First-principles data

At the DFT-PBEsol level, In5PAs4 (I-4m2) (uniaxially strained by +3% along [110], zero transverse strain) shows a strain-induced change in total energy of 5.852 meV atom⁻¹ and a longitudinal stress in uniaxial tension (+) or compression (−) of 2.380 GPa. According to PET-OMat-S (machine-learned potential), SnSi5C6 (P3m1) (under biaxial strain of -1.6% in the (0001) plane) has a strain-induced change in total energy of 8.966 meV atom⁻¹ and an avg. in-plane stress (+ = tension) of -8.058 GPa. At the SevenNet-l3i5 (machine-learned potential) level, PtCrO2 (C2/m) (+3% [001] uniaxial strain) (remark: doubtful) shows a strain-induced change in total energy of 8.366 meV atom⁻¹ and a longitudinal stress in uniaxial tension (+) or compression (−) of 8.365 GPa. According to MACE-MPA-0 (machine-learned potential), Ba2ZrTiO6 (Pmm2) (under biaxial strain of -2.25% in the (001) plane) has a strain-induced change in total energy of 13.86 meV atom⁻¹ and an avg. in-plane stress (+ = tension) of -6.636 GPa. According to Stillinger-Weber (force field), CdS (P63mc) (applied [11-20]–[1-100] shear of +2.4%) has a strain-induced change in total energy of 1.878 meV atom⁻¹ and a σ_shear of 1.012 GPa. At the DFT-PBE level, Ga4SbAs2P (P-42m) (under biaxial strain of +3% in the (001) plane) shows a strain-induced change in total energy of 12.85 meV atom⁻¹ and an avg. in-plane stress (+ = tension) of 2.757 GPa. According to DFT-PBE, SnGeSi2O8 (P1) (+1.6% uniaxial strain along [001]) has a strain-induced change in total energy of 1.179 meV atom⁻¹ and a longitudinal stress in uniaxial tension (+) or compression (−) of 1.534 GPa. According to PET-OMAD-S+D3(BJ) (machine-learned potential), zircon (ZrSiO4) (under biaxial strain of -1.5% in the (100) plane) has a strain-induced change in total energy of 8.196 meV atom⁻¹ and an avg. in-plane stress (+ = tension) of -8.374 GPa. At the MACE-MPA-0 (machine-learned potential) level, a free-standing 2D crystal of VBr3 (strained +1.5% along both in-plane axes) shows a strain-induced change in total energy of 2.142 meV atom⁻¹ and an average in-plane stress (tensile positive) of 0.469 N/m. According to PET-OMat-S+D3(BJ) (machine-learned potential), SnS2 (Fd-3m) (+1.6% [111] uniaxial strain) has a strain-induced change in total energy of 1.567 meV atom⁻¹ and a longitudinal stress in uniaxial tension (+) or compression (−) of 1.421 GPa. According to PET-OMat-S (machine-learned potential), PdIr (R-3m) (under biaxial strain of -2.4% in the (0001) plane) has a strain-induced change in total energy of 27.70 meV atom⁻¹ and an avg. in-plane stress (+ = tension) of -13.37 GPa. At the revPBE+D3(BJ) level, CaTl2Si2 (P4mm) (under biaxial strain of -1% in the (110) plane) shows a strain-induced change in total energy of 1.234 meV atom⁻¹ and an avg. in-plane stress (+ = tension) of -0.704 GPa. At the MACE-MPA-0 (machine-learned potential) level, a free-standing 2D crystal of ZrSnSe2Te2 (strained -3% along both in-plane axes) shows a strain-induced change in total energy of 16.14 meV atom⁻¹ and an average in-plane stress (tensile positive) of -1.939 N/m. According to GFN1-xTB (tight binding), Mo2S3Se (P3m1) (+0.5% uniaxial strain along [11-20]) (remark: doubtful: it relaxed to a cell whose proportions differ from the given one's by over 8%) has a strain-induced change in total energy of 0.199 meV atom⁻¹ and a longitudinal stress in uniaxial tension (+) or compression (−) of 0.663 GPa. According to PET-OMAD-S (machine-learned potential), Zr2Ga3Al3 (I-4m2) (under biaxial strain of -0.8% in the (001) plane) has a strain-induced change in total energy of 1.375 meV atom⁻¹ and an avg. in-plane stress (+ = tension) of -1.680 GPa. According to PET-OMAD-S (machine-learned potential), IrPtSi2 (Pmn21) (uniaxially strained by +1% along [100], zero transverse strain) has a strain-induced change in total energy of 1.146 meV atom⁻¹ and a longitudinal stress in uniaxial tension (+) or compression (−) of 2.530 GPa. At the DFT-PBEsol level, CuSbS2 (Pnma) (+1% [001] uniaxial strain) shows a strain-induced change in total energy of 0.392 meV atom⁻¹ and a longitudinal stress in uniaxial tension (+) or compression (−) of 0.695 GPa. At the MACE-MPA-0 (machine-learned potential) level, a free-standing 2D crystal of LaI2 (strained +1.6% along both in-plane axes) shows a strain-induced change in total energy of 4.790 meV atom⁻¹ and an average in-plane stress (tensile positive) of 0.890 N/m. According to MACE-MPA-0 (machine-learned potential), cassiterite (SnO2) (+1.6% [001] uniaxial strain) has a strain-induced change in total energy of 2.531 meV atom⁻¹ and a longitudinal stress in uniaxial tension (+) or compression (−) of 4.024 GPa. At the rigid-ion Morse (force field) level, cuprite Cu2O (+3% equibiaxial strain in (111), other strain components zero) shows a strain-induced change in total energy of 15.68 meV atom⁻¹ and an avg. in-plane stress (+ = tension) of 5.964 GPa. According to CHGNet 0.3.0 (machine-learned potential), In2GaAl2As5 (R3m) (under biaxial strain of -2% in the (11-20) plane) has a strain-induced change in total energy of 2.743 meV atom⁻¹ and an avg. in-plane stress (+ = tension) of -0.890 GPa. At the PET-OMat-S (machine-learned potential) level, YCo3 (R-3m) (under biaxial strain of -2.4% in the (0001) plane) shows a strain-induced change in total energy of 10.91 meV atom⁻¹ and an avg. in-plane stress (+ = tension) of -5.527 GPa. According to rigid-ion Morse (force field), Ba3Sn2TiO9 (P4/mmm) (+1.6% equibiaxial strain in (100), other strain components zero) has a strain-induced change in total energy of 7.493 meV atom⁻¹ and an avg. in-plane stress (+ = tension) of 5.260 GPa. According to rVV10, WMo3Se4Te4 (Imm2) (under biaxial strain of +2.25% in the (010) plane) (remark: doubtful) has a strain-induced change in total energy of 11.56 meV atom⁻¹.